First-principles data

orthorhombic KCuS (potassium copper sulfide) (Cmcm); r2SCAN+rVV10; calculated band gap: 1.7 eV
tetragonal AlCuGaLiS4 (I-4); HSE06; calculated band gap: 3.5 eV
monoclinic AsTe2ThY (P21/m); r2SCAN+rVV10; calculated band gap: 0.6 eV
trigonal H2MgMoN4W (P3m1); HSE06; calculated band gap: 1.4 eV
Ca3SnSe4 (P2/c); HSE06; calculated band gap: 2.6 eV
triclinic In2Ga13RhO24 (indium gallium rhodium oxide) (P-1); r2SCANh; calculated band gap: 2.6 eV
triclinic Ga4N16Sb3TaZn8 (P1); HSEsol; calculated band gap: 2.5 eV
monoclinic PbTeO4 (lead tellurate) (C2/c); r2SCAN+rVV10; calculated band gap: 2.5 eV
In2AlAs3 (I-4m2); HSE06; calculated band gap: 1.1 eV
rhombohedral HgMo3Te6 (mercury molybdenum telluride) (R3m); HSE06; calculated band gap: 1.2 eV
monoclinic CaO5Te2 (P21/c); HSE06; calculated band gap: 4.7 eV
orthorhombic BNZr2 (Cmcm); HSE06; calculated band gap: 0.0 eV